Calculated properties

Compound & System & Method & Remark & E_elec(products) − E_elec(reactants) [eV] & Reaction free energy at 200 °C with each gas at 1 bar [eV] & Reaction free energy at 300 °C with each gas at 1 bar [eV] & Reaction free energy at 400 °C with each gas at 1 bar [eV] \\
\hline
reaction 1/2 [ScI3]2(g) + 5/2 SiH3CH3(g) → ScSi(s) + 3/2 SiI2(g) + 5/2 H2(g) + 5/2 CH4(g) & - & r2SCAN+rVV10//rev-vdW-DF2 & this method missed its lab check, putting depositions too far uphill & 2.96 & 0.98 & 0.58 & 0.18 \\
reaction Ni(iPr-amd)2(g) + Al(CH3)3(g) → NiAl(s) + 2 CH3CH(CH3)NC(CH3)NC(CH3)CH3(g) + 3/2 C2H4(g) + 5/2 H2(g) & iPr-amd: N,N'-diisopropylacetamidinate & RPBE//rev-vdW-DF2 & this method missed its lab check, putting depositions too far uphill & 0.35 & -2.83 & -3.37 & -3.92 \\
reaction 19/2 HfSi(s) + HfCpCl3(g) → 19/4 HfSi2(s) + 5 HfC(s) + 3/4 HfCl4(g) + 5/2 H2(g) & - & rev-vdW-DF2 & this method missed its lab check, putting depositions too far uphill & -2.55 & -4.45 & -4.69 & -4.94 \\
reaction Mo((CH3)3CN)2(N(CH3)2)2(g) + 2/3 Si3H8(g) → MoSi2(s) + 2 (CH3)3CNH2(g) + 2 CH3NCH2(g) + 5/3 H2(g) & - & rev-vdW-DF2 & this method missed its lab check, putting depositions too far uphill & -1.02 & -3.49 & -3.99 & -4.48 \\
reaction 4 W(s) + B2H6(g) → 2 W2B(s) + 3 H2(g) & - & rev-vdW-DF2 & not checked against measurements & -1.68 & -3.09 & -3.31 & -3.54 \\
HfCl4(g) + 2 SiH4(g) → HfSi2(s) + 2 H2(g) + 4 HCl(g) & - & RPBE//rev-vdW-DF2 & this method missed its lab check, putting depositions too far uphill & 3.96 & 2.28 & 1.95 & 1.61 \\
reaction 1/2 [CoCl2]2(g) + 5/3 SiH3N(CH3)2(g) → CoSi(s) + 2/3 SiCl3N(CH3)2(g) + CH3NCH2(g) + 3 H2(g) & - & RPBE//rev-vdW-DF2 & this method missed its lab check, putting depositions too far uphill & -1.86 & -3.24 & -3.47 & -3.71 \\
reaction Co(acac)3(g) + 2/3 Si3H8(g) → CoSi2(s) + 3 CH3CCH(g) + 6 CO(g) + 43/6 H2(g) & acac: acetylacetonate & rev-vdW-DF2 & this method missed its lab check, putting depositions too far uphill & 13.15 & 1.35 & -0.74 & -2.83 \\